Calculated properties

r²SCAN gives VSe (vanadium(II) selenide) (P6_3/mmc) (+2% [0001] uniaxial strain, lateral dimensions fixed) (remark: not the ground state) a mean distance to the nearest neighbour of 2.699 Å, a shortest distance from Se to its first shell of neighbours of 2.699 Å and a longest distance from Se to its first shell of neighbours of 2.699 Å.
r2SCAN+D3(BJ) gives Ga2SrH6 (R3m) (lattice fixed to that of RaGa2H6) a mean distance to the nearest neighbour of 1.762 Å and a mean distance from the Sr site to its 18 nearest neighbours of 3.261 Å.